CuZn8 (space group I4/mmm), point defect In_Zn (next to 2 Cu and 10 Zn), 1 in 24 | r²SCAN | substitution energy E_sub 0.69 eV
SrGaAlSe4 (space group P4/nbm), (101) face, 12.0 Å film | HSE12 | conduction band minimum below the vacuum level 3.40 eV
CrRu2 (space group P6_3/mmc), (10-10) face, 10.7 Å film | LDA | magnetic moment 0.16 Bohr magnetons per atom
Y2Ge5 (space group Pmmn), (100) face, 3.9 Å film | GGA-PBEsol | computed energy gap 0.00 eV
Sc2Se (space group P6_3/mmc), point defect Cl_Se, 1 in 8 | rVV10 (remark: doubtful: it includes the strain energy of another functional's geometry) | substitution energy E_sub -0.30 eV
Ti2PtCuAl2 (space group P-6m2), (11-20) face, 4.3 Å film | r2SCAN+SOC | E_vac − EF 4.70 eV
CsKCd2Sb2 (space group P-3m1), (11-20) face, 9.6 Å film | HISS | conduction band minimum below the vacuum level 2.59 eV
Ba2Ca2ZnCd (space group Pm) | PET-OMAD-S (machine-learned potential) | volume per atom 37.9 A^3/atom
SrCaZn2Sn2 (space group P3m1) | r²SCAN (remark: doubtful: it relaxed to a cell whose proportions differ from the given one's by over 8%) | min. optical phonon freq. at Γ (imag. as negative) 35.87 cm⁻¹
BaW4O12 (space group Im-3m), Ti substituting for W, 1 in 8 | GGA-PBEsol | DOS near EF (about ±0.4 eV) 0.118 states/eV per atom
BeZn3Se4 (space group R3m) | HSE06 | formation energy -0.85 eV per atom
ordered PbSe0.5Te0.5 (space group R3m), (11-20) face, 4.3 Å film | HSEsol | conduction band minimum below the vacuum level 3.53 eV
Zr8PdPt7Sn2Ge2Si4 (space group Cm) | PET-MAD-S 1.6 (machine-learned potential) | formation energy -1.07 eV per atom
PdSn (space group Pnma), (110) face, 8.3 Å film | PET-MAD-S 1.6 (machine-learned potential) | surface energy γ 1.14 J/m2
anti-CdCl2-type yttrium hypocarbide, (10-11) face, 15.2 Å film | WC (remark: doubtful: it includes the strain energy of another functional's geometry) | surface energy γ 1.38 J/m2
Ba2SrCa (space group R3m) | GGA-PBEsol (remark: without LO-TO splitting) | highest phonon wavenumber at q = 0 (without LO–TO splitting) 116 cm⁻¹